Sr$_5$InGe$_2$ (Fmmm), neutral In vacancy, vs. pure elements, 32 atoms/cell by PBEsol -> formation enthalpy 1.12 eV
ordered PbHf$_{0.5}$Ti$_{0.5}$O$_3$ (Cm), neutral Pb vacancy (site 2 of 2), vs. pure elements, 30 atoms/cell by SevenNet-l3i5 (machine-learned potential) -> formation enthalpy 3.62 eV
LaCuAlSi$_2$ (I$\bar{4}$m2), neutral La antisite on the Al site, vs. pure elements, 25 atoms/cell by SG4 (remark: doubtful: it includes the strain energy of another functional's geometry) -> formation enthalpy 1.55 eV
TiSn$_3$S$_8$ (R$\bar{3}$m), neutral Ti interstitial, vs. pure elements, 24 atoms/cell by r2SCAN (remark: doubtful: a label or description may not fit the structure that was computed) -> formation enthalpy -3.31 eV
RbGeO$_6$I (P312), neutral Rb interstitial, vs. pure elements, 27 atoms/cell by r2SCAN -> formation enthalpy -0.81 eV
ordered Mg$_{2.5}$Zn$_{0.5}$In (C2/m), neutral In vacancy, vs. pure elements, 32 atoms/cell by HSE06 (remark: doubtful: it includes the strain energy of another functional's geometry) -> formation enthalpy 0.74 eV
Ni$_2$H (P$\bar{3}$m1), neutral Ni vacancy, Ni-rich environment, 27 atoms per supercell by r2SCAN -> formation enthalpy 0.77 eV
MgRh$_2$NiN (P4/mmm), neutral Ni vacancy, vs. pure elements, 30 atoms/cell by PET-OMat-S (machine-learned potential) -> formation enthalpy 0.55 eV
Cr$_3$MnGa$_2$ (P4mm), neutral Cr antisite on the Mn site, vs. pure elements, 24 atoms/cell by MACE-MPA-0 (machine-learned potential) -> formation enthalpy 0.27 eV
Y3Ni7Ge4 (C2/m), neutral Ni-on-Ge antisite (6-fold site), 28-atom cell, from the pure elements by HSE06 (remark: doubtful: it includes the strain energy of another functional's geometry) -> formation enthalpy 1.73 eV
SrZrCu$_{10}$ (Pmmm), neutral Cu vacancy (site 2 of 5), vs. pure elements, 24 atoms/cell by HSE06 (remark: doubtful: it includes the strain energy of another functional's geometry) -> formation enthalpy 0.87 eV
InGa$_2$Al$_3$P$_6$ (P3m1), neutral Al vacancy (site 3 of 3), vs. pure elements, 48 atoms/cell by SevenNet-l3i5 (machine-learned potential) -> formation enthalpy 3.73 eV